At the LDA level, the Ti(Mo)⁰ defect (site 4 of 4) in Mo7Ti (space group P4/mmm) (32-atom cell, Mo-rich growth conditions) (remark: doubtful: it includes the strain energy of another functional's geometry) shows a defect formation enthalpy ΔHf of 0.41 eV.

At the GGA-PBEsol level, a neutral Ge vacancy (site 3 of 3) in Ge3Si2 (space group C2/c) (50-atom cell, Ge-rich) shows a defect formation enthalpy ΔHf of 3.03 eV.

At the r²SCAN level, the V(As)⁰ defect in IrAsTe (space group P2_13) (48-site supercell, all Δμ = 0 relative to the elemental phases) shows a defect formation enthalpy ΔHf of 3.95 eV.

According to LDA, a neutral S vacancy (site 1 of 4) in TiMo3S4Se4 (space group P3m1) (36-atom cell, from the pure elements) (remark: doubtful: it includes the strain energy of another functional's geometry) has a defect formation enthalpy ΔHf of 3.59 eV.